DFT results

wurtzite beryllium selenide by r2SCAN+rVV10 → ρ 4.28 g/cc, energy above the convex hull of competing phases 8 meV atom⁻¹, cohesive energy 4.23 eV per atom [expt.: BeSe (F-43m): cohesive energy = 725 kJ/mol (heats of formation); BeSe (sphalerite, F-43m): density = 4.315 g/cm³]